crystal  space group  case  method  remark  result
YCuMnGe2  I-4m2  +1.5% uniaxial strain along [110]  DFT-r2SCAN  -  density of states within about 0.2 eV of the Fermi level 0.400 states/eV per atom; spin polarisation near the Fermi level -36.02 %; largest spin moment on one atom 3.659 μB; energy relative to the unstrained cell 1.519 meV/atom; uniaxial stress, positive in tension 1.872 GPa
K2TaSBr5  I4mm  -  rev-vdW-DF2  -  energy of formation -1.56 eV/atom
BrI₂K₂Na  Immm, No. 71  -  DFT-HSE06  doubtful: the cell and its end members may not have kept one structure  energy of mixing from K2NaI3 and K2NaBr3 in the Immm structure 5.537 meV/atom
hafnium indium boride (Hf₂InB₂)  Cmmm, No. 65  lattice fixed to that of Ti₂InB₂  DFT-r2SCAN  -  phonon-limited resistivity at 300 K 14.5 μΩ cm